DFT results

- nickel monoaluminide (Pm$\bar{3}$m), random distribution of interstitial carbon, concentration of 11.8 per 100 lattice sites, initially placed at the site identified by a DFT search: GGA-PBEsol (remark: the interstitials may not be on their most stable site; many interstitials left their starting site; the lattice partly rebuilt itself on relaxing; a cell changed shape, which a film might not allow; not fully relaxed) shortest C–C distance 2.75 Å, minimum interatomic distance r$_{min}$ for C-Al pairs 1.90 Å, minimum interatomic distance r$_{min}$ for C-Ni pairs 1.84 Å, shortest Al–Al distance 2.53 Å, minimum interatomic distance r$_{min}$ for Al-Ni pairs 2.30 Å, shortest Ni–Ni distance 2.43 Å
- nickel monosilicide (Pnma), randomly distributed substitutional C on Si sites, defect-to-lattice-site ratio 3.1:100, corresponding to 6% of the silicon positions: GGA-PBEsol shortest C–C distance 3.00 Å, minimum interatomic distance r$_{min}$ for C-Si pairs 2.22 Å, minimum interatomic distance r$_{min}$ for C-Ni pairs 1.89 Å, shortest Si–Si distance 2.56 Å, minimum interatomic distance r$_{min}$ for Si-Ni pairs 2.20 Å, shortest Ni–Ni distance 2.41 Å
- elemental rhodium (Fm$\bar{3}$m), random distribution of interstitial carbon, defect-to-lattice-site ratio 5.8:100: GGA-PBEsol shortest C–C distance 2.83 Å, minimum interatomic distance r$_{min}$ for C-Rh pairs 1.93 Å, shortest Rh–Rh distance 2.56 Å
- Mo2N (I41/amd), randomly placed C atoms on N sites, 3.1 per 100 lattice sites, or 9% of the N sites: GGA-PBEsol (remark: the perfect host distorts too; even the perfect host changes shape in PBEsol, so it may not keep this structure) shortest C–C distance 2.86 Å, minimum interatomic distance r$_{min}$ for C-N pairs 2.81 Å, minimum interatomic distance r$_{min}$ for C-Mo pairs 2.09 Å, shortest N–N distance 2.77 Å, minimum interatomic distance r$_{min}$ for N-Mo pairs 2.09 Å, shortest Mo–Mo distance 2.69 Å
- Ti (P63/mmc), randomly placed interstitial C atoms, 12.0 per 100 lattice sites: GGA-PBEsol shortest C–C distance 2.98 Å, minimum interatomic distance r$_{min}$ for C-Ti pairs 2.05 Å, shortest Ti–Ti distance 2.78 Å
- amorphous Ta$_{54}$Si$_{36}$C$_{10}$ (a-Ta$_{54}$Si$_{36}$C$_{10}$), generated by melt quenching: GGA-PBEsol (remark: a learned potential made the glass) shortest C–C distance 2.51 Å, separation of the closest C–Si pair 1.89 Å, separation of the closest C–Ta pair 2.03 Å, shortest Si–Si distance 2.29 Å, separation of the closest Si–Ta pair 2.40 Å, shortest Ta–Ta distance 2.62 Å
- zirconium(III) nitride (Fm$\bar{3}$m), randomly distributed substitutional C on N sites, defect-to-lattice-site ratio 2.9:100, corresponding to 6% of the nitrogen positions: GGA-PBEsol shortest C–C distance 3.24 Å, minimum interatomic distance r$_{min}$ for C-N pairs 3.21 Å, minimum interatomic distance r$_{min}$ for C-Zr pairs 2.26 Å, shortest N–N distance 3.19 Å, minimum interatomic distance r$_{min}$ for N-Zr pairs 2.26 Å, shortest Zr–Zr distance 3.20 Å